Q: What does r²SCAN give for Si (Fd-3m) (under a constant hydrostatic pressure of 4 GPa, in tension along [100], other stresses relaxed, stress and strain counted from the hydrostatic state)?
A: The interatomic distance for the most elongated Si–Si neighbor pair under 27.5% tensile strain is 2.465 Å and the interatomic distance for the most elongated Si–Si neighbor pair under 30% tensile strain is 2.460 Å.

Task: estimate the r²SCAN result for CoSi₂ (No. 225) (fluorite-type structure, under a constant hydrostatic pressure of 8 GPa, in tension along [100], other stresses relaxed, stress and strain counted from the hydrostatic state) (remark: run without spin, though a magnetic state lies lower at the highest stress).
Answer: interatomic distance for the most elongated Si–Si neighbor pair under 0% tensile strain 2.624 Å, interatomic distance for the most elongated Si–Si neighbor pair under 1% tensile strain 2.650 Å, interatomic distance for the most elongated Si–Si neighbor pair under 2.5% tensile strain 2.689 Å, interatomic distance for the most elongated Si–Si neighbor pair under 5% tensile strain 2.755 Å, interatomic distance for the most elongated Si–Si neighbor pair under 7.5% tensile strain 2.820 Å and interatomic distance for the most elongated Si–Si neighbor pair under 10% tensile strain 2.886 Å